First-principles data

## reaction Sc(Me-amd)Cp2* → Sc(Me-amd)(Cp)* + (Cp)* on Al/Sc-terminated Al3Sc(111) precovered with 2.5 CH3CH(CH2)CH3 per nm², 2.03 nm² cell, Me-amd: N,N'-dimethylacetamidinate
rev-vdW-DF2 results
remark: this method missed its lab check on clean surfaces' barriers; the barrier may be far too high, as the path may not begin at the reactant's lowest pose; the barrier may be far too high, as the top wasn't joined to the reactant; any barrier to entering the layer is left out; no saddle, as the path falls straight to the products
top of the proposed energy profile, with the gas-phase reactant as the zero of energy: 0.02 eV

## HCOOH* → COOH* + H* on Mo(321) precovered with 5.4 I/nm², 1.11 nm² of surface per periodic cell
r2SCAN+rVV10//rev-vdW-DF2 results
remark: the same calculation in rev-vdW-DF2 missed its lab check on clean surfaces' barriers; the layer rearranges into a higher form than its reference, and a lower one may exist; any barrier to entering the layer is left out; no saddle, as the path falls straight to the products
top of the proposed energy profile, with the gas-phase reactant as the zero of energy: -0.48 eV

## the reaction Si2H6* → SiH3SiH2* + H* on Si-terminated tetragonal WSi2(112) precovered with 18.5 W per nm², 1.24 nm² cell
rev-vdW-DF2 results
remark: this method missed its lab check on clean surfaces' barriers; the surface itself rearranges; the layer is metastable; no saddle, as the path falls straight to the products; a reactant or product has no intact minimum; further bonds break past the saddle
top of the proposed energy profile, with the gas-phase reactant as the zero of energy: -4.43 eV

## HI decomposition (HI* → H* + I*) over F-modified Rh(111) with 11.9 F adatoms per nm², 1.01 nm² of surface per periodic cell
rev-vdW-DF2 results
remark: this method missed its lab check on clean surfaces' barriers; any barrier to entering the layer is left out; no saddle, as the path falls straight to the products
top of the proposed energy profile, with the gas-phase reactant as the zero of energy: -0.49 eV

## SiH4* dissociation to SiH3* and H* on N(CH3)2-precovered (3.7 nm⁻²), Si-terminated C54-TiSi2(111), 1.36 nm² of surface per periodic cell
RPBE//rev-vdW-DF2 results
remark: the barrier may be far too high, as the top wasn't joined to the reactant; any barrier to entering the layer is left out; no saddle, as the path falls straight to the products
top of the proposed energy profile, with the gas-phase reactant as the zero of energy: 1.28 eV

## reaction Cu(Me-amd)* → Cu(CH3NC(CH3)NCH2)* + H* on Al-terminated θ-CuAl2(001) precovered with 15.7 Al per nm², 1.46 nm² cell, Me-amd: N,N'-dimethylacetamidinate
r2SCAN+rVV10//rev-vdW-DF2 results
remark: the same calculation in rev-vdW-DF2 missed its lab check on clean surfaces' barriers; the surface itself rearranges; no saddle was found on the path
top of the proposed energy profile, with the gas-phase reactant as the zero of energy: -3.90 eV

## the reaction SiHCl3* → SiHCl2* + Cl* on Si-terminated tetragonal MoSi2(112) precovered with 19.4 Mo per nm², 1.24 nm² cell
rev-vdW-DF2 results
remark: this method missed its lab check on clean surfaces' barriers; no saddle was found on the path; further bonds break past the saddle
top of the proposed energy profile, with the gas-phase reactant as the zero of energy: -0.89 eV

## surface dissociation step I2(ad) → 2 I(ad) on tungsten(110)
r2SCAN+rVV10//rev-vdW-DF2 results
remark: the same calculation in rev-vdW-DF2 missed its lab check; no saddle, as the path falls straight to the products; a reactant or product has no intact minimum
top of the proposed energy profile, with the gas-phase reactant as the zero of energy: -2.59 eV